CoNiO₂ in R3̄m was studied in DFT-PBE, where its near-Fermi-level density of states (DOS, window half-width ≈ 0.4 eV) equals 0.639 states/eV per atom, its spin polarization near E_F equals -86.91 % and its largest local magnetic moment (spin contribution) equals 2.378 μ_B.

The (110) surface of chalcopyrite CuGaSe2 in I-42d (7.8 Å film) was studied in DFT (LDA), where its mean NN distance equals 2.334 Å, its z_max − z_min of the slab's atomic positions equals 6.561 Å and its minimum nearest-neighbour distance equals 2.280 Å.

ordered TiSi₀.₅Ge₀.₅ in C2/m was studied in DFT (r2SCAN), where its ΔE_f equals -0.50 eV per atom.

Within DFT (r2SCAN), a film with its surfaces parallel to the (110) planes of NaYAgIn (about 8 Å thick, with zinc in place of the outermost indium) is found to have an E_vac − E_F of 3.17 eV.

ordered Hf₀.₅Zr₀.₅C in R3̄m was studied in DFT (r2SCAN), where its near-Fermi-level density of states (DOS, window half-width ≈ 0.4 eV) equals 0.136 states/eV per atom.

Within DFT (LDA), TaMoSe₄ in Cm is found to have a near-Fermi-level density of states (DOS, window half-width ≈ 0.2 eV) of 0.537 states/eV per atom.

Within DFT-PBE, an isolated sheet of Be₃ZnSi₄C₄S₄ (remark: doubtful) is found to have a conduction band minimum below the vacuum level of 4.33 eV.

Y₄HfTi₂SnO₁₄ in C2/m was studied in DFT (LDA) (remark: doubtful: it includes the strain energy of another functional's geometry), where its ΔE_f equals -3.63 eV per atom.

the AgBi₂S₃Br (010) surface in P2₁/m (4.0 Å thin film) was studied in DFT-PBEsol, where its computed band gap equals 1.41 eV.

Within DFT (r2SCAN), the In₂BP₂As (100) surface in I4̄m2 (7.6 Å thin film) is found to have a near-Fermi-level density of states (DOS, window half-width ≈ 0.2 eV) of 0.161 states/eV per atom.

As measured, GeBiSbTe4 (trigonal, R-3m) has a band gap of 0.2 eV. GeBiSbTe₄ in R3m was studied in HSE06@PBE, where its computed widest gap in the density of states around E_F equals 0.773 eV and its computed energy of the lowest unoccupied state relative to the highest occupied state equals 0.773 eV.

Within DFT (r2SCAN), the (010) surface of InGaAlP3 in Imm2 (4.0 Å film) (remark: doubtful: it includes the strain energy of another functional's geometry) is found to have a surface energy σ of 0.69 J m-2.

Within DFT-PBE, a sheet of Ge4TeS3 is found to have a ΔE_f of -0.15 eV per atom.

The (100) surface of FeCo3 in P2/m (8.4 Å film) was studied in DFT-PBE, where its near-Fermi-level density of states (DOS, window half-width ≈ 0.2 eV) equals 1.083 states/eV per atom, its spin polarization near E_F equals -67.18 % and its largest local magnetic moment (spin contribution) equals 2.791 μ_B.

S_N (site 1 of 2) in Zr₄CN₃ in R3̄m (8.33% S doping) was studied in DFT-PBE, where its near-Fermi-level density of states (DOS, window half-width ≈ 0.4 eV) equals 0.291 states/eV per atom.

TiFeSb in F-43m was studied in MACE-MPA-0 (machine-learned potential), where its ΔE_f equals -0.40 eV per atom.